According to r²SCAN, tetragonal WO3 (P4/ncc) (+1.5% uniaxial strain along [001]) (remark: doubtful) has a reflectance (589 nm) of 24.71 %.
At the HSE level, Ca2SnTe3 (P-3m1) shows a conduction-band effective mass of 0.23 m0.